Simulation summary

We ran GGA-PBEsol on chalcopyrite CdGeAs₂ (biaxial ε_∥ = -0.75%, (001) plane) and found that its total energy per atom referenced to zero strain is 0.751 meV/atom and its mean biaxial stress (tension positive) is -0.612 GPa.

When Cs₂AgScCl₆ (space group P4/mmm, no. 123) (biaxial ε_∥ = +0.75%, (001) plane) is calculated with DFT-LDA, the total energy per atom referenced to zero strain is 0.747 meV/atom and the mean biaxial stress (tension positive) is 0.621 GPa.

When TaW₂ (space group P3̄m1, no. 164) is calculated with GGA-PBEsol, the (ρλ)_ab is 8.633 10⁻¹⁶ Ω m² and the ρ_0λ along c is 8.446 10⁻¹⁶ Ω m².

We ran DFT-LDA on 4H-SiC (space group P63mc) (started as P63mc) and found that its E − E(R3m) is -0.43 meV/atom.

We ran PET-OMAD-S (machine-learned potential) on Sr₂Hf₂Pb₂Bi (space group Cc, no. 9) (remark: without LO-TO splitting) and found that its ω_max(Γ) is 159 cm-1.

When Mo₂Ni₃P (space group P6₃/mmc, no. 194) ((101̄0) biaxial strain, ε_∥ = -2.25%, ε_⊥ = 0) is calculated with GGA-PBEsol, the nearest-neighbor distance averaged over all atoms is 2.362 angstrom, the minimum distance from P to its nearest neighbors is 2.238 angstrom and the largest P–ligand distance in the first coordination shell is 2.251 angstrom.

We ran r²SCAN on Ti3IrSi4 (space group Pm) (+1% biaxial strain in the (001) plane) and found that its calculated energy gap is 0.00 eV.

When LiZn (space group P4/mmm, no. 123) is calculated with GGA-PBE, the density of electronic states g(E) within roughly 0.2 eV on either side of the Fermi level is 0.317 states/eV per atom and the Fermi-surface average of v_F is 10.66 10⁵ m/s.

When Ba₂TiSnO₆ (space group Amm2, no. 38) (ε_[100] = +2.4%, uniaxial) is calculated with GGA-PBEsol (remark: doubtful), the orientationally averaged effective hole mass (harmonic average) is 1.099 m0.

When In₃GaSe₄ (space group P3m1, no. 156) is calculated with DFT-LDA, the VRH shear modulus G is 15.31 GPa, the VRH-averaged elastic modulus E is 39.15 GPa, the elastic stiffness coefficient c11 is 75.98 GPa, the elastic stiffness coefficient c12 is 24.20 GPa and the elastic stiffness coefficient c13 is 12.33 GPa.

We ran PET-MAD-S 1.6 (machine-learned potential) on elpasolite Cs₂NaBiF₆ (space group Fm3̄m, no. 225) and found that its lowest Γ-point phonon frequency excluding acoustic modes (imaginary reported as negative) is 58.71 cm-1.

We ran PET-OMAD-S (machine-learned potential) on TiW₂Ge₃Si₃ (space group Cm, no. 8) and found that its E_form is -0.30 eV atom⁻¹.

When SnP₃ (space group R3̄m, no. 166) is calculated with GGA-PBEsol, the density of electronic states g(E) within roughly 0.2 eV on either side of the Fermi level is 0.236 states/eV per atom.

We ran r2SCAN+rVV10 on SnGe7Se8 (space group Cm) (+2.4% biaxial strain in the (001) plane) and found that its a-axis length is 9.277 angstrom, its b is 7.876 angstrom, its cell parameter along the c axis is 10.98 angstrom, its calculated density is 5.213 g/cm^3, its nearest-neighbor distance averaged over all atoms is 2.564 angstrom and its minimum distance from Se to its nearest neighbors is 2.538 angstrom.

When HfVO4 (space group Pmn21) is calculated with GGA-PBEsol, the calculated density is 6.485 g/cm^3, the nearest-neighbor distance averaged over all atoms is 1.902 angstrom, the a-axis length is 3.899 angstrom, the b is 3.873 angstrom and the cell parameter along the c axis is 9.952 angstrom.

When ScSn₂TaO₆ (space group Pmm2, no. 25) is calculated with GGA-PBE, the average volume per atom is 14.4 Å^3/atom.

We ran rev-vdW-DF2 on TaMoS₂Te₂ (space group P6̄m2, no. 187) (ε_[0001] = +0.8%, uniaxial) and found that its average volume per atom is 21.7 Å^3/atom.

We ran rev-vdW-DF2 on α-GeS ((100) biaxial strain, ε_∥ = -1.5%, ε_⊥ = 0) and found that its average electron effective mass is 0.24 m0.

When LaRu₂Si₂ (space group I4/mmm, no. 139) is calculated with GGA-PBE, the density of electronic states g(E) within roughly 0.2 eV on either side of the Fermi level is 0.435 states/eV per atom.

When Al₄PN₃ (space group P4̄3m, no. 215) is calculated with GGA-PBEsol, the lowest Γ-point phonon frequency excluding acoustic modes (imaginary reported as negative) is 236.4 cm-1.

We ran GGA-PBEsol on RhCu (space group P6₃/mmc, no. 194) (remark: doubtful) and found that its magnetization M is 0.00 μ_B/atom.

We ran LDA (VWN) on a sheet of Fe₂PCl (uniaxially strained by -1% along a shortest lattice vector) (remark: doubtful: the cells may differ in a second way, such as a distortion that only some of them made, so their differences needn't come from the stated change) and found that its density of electronic states g(E) within roughly 0.2 eV on either side of the Fermi level is 0.813 states/eV per atom, its spin polarization near E_F is -17.89 % and its largest on-site spin moment is 2.024 μ_B.

When wolframite-type FeWO₄ (uniaxial [001] strain of +1.6%, laterally clamped) is calculated with GGA-PBE, the nearest-neighbor distance averaged over all atoms is 1.912 angstrom, the minimum distance from O to its nearest neighbors is 1.828 angstrom and the largest O–ligand distance in the first coordination shell is 2.139 angstrom.

When TaWCo₆ (space group P6̄m2, no. 187) ((101̄0) biaxial strain, ε_∥ = +2%, ε_⊥ = 0) is calculated with GGA-PBE, the calculated energy gap is 0.00 eV.